First-principles data

Zn3Mo2O9 (space group P21/m), (001) surface by r2SCAN+rVV10 => specific surface energy 0.62 J m-2
orthorhombic HfIrGe (space group Pnma), (101) surface by r²SCAN => specific surface energy 1.92 J m-2
Fe3Ir2 (space group C2/m), (31-1) surface by r²SCAN => specific surface energy 2.36 J m-2
monoclinic ferrous oxide (space group C2/c), (111) surface by r2SCAN+U => specific surface energy 0.87 J m-2
FeTa2O6 (space group P42/mnm), (103) surface by r²SCAN => specific surface energy 1.23 J m-2
tetragonal ZrZn2Ga (space group P4/mmm), (111) surface by r²SCAN => specific surface energy 1.74 J m-2
monoclinic Ti4Zn2O (space group C2/m), (31-1) surface by GGA-PBEsol => specific surface energy 1.85 J m-2
cubic LuScRu2 (space group Fm-3m), (311) surface by r²SCAN => specific surface energy 1.85 J m-2
tetragonal Fe6AlSn (space group P4/mmm), (211) surface by r²SCAN => specific surface energy 2.01 J m-2
Rb3NaRu2O8 (space group P-3m1), (01-11) surface by r²SCAN => specific surface energy 0.30 J m-2
tetragonal CoIn4 (space group P4/mmm), (110) surface, nonmagnetic calculation by r²SCAN (remark: perhaps lowered by a distortion) => specific surface energy 0.90 J m-2
orthorhombic CuMnVO4 (space group Cmcm), (100) surface by r²SCAN => specific surface energy 0.60 J m-2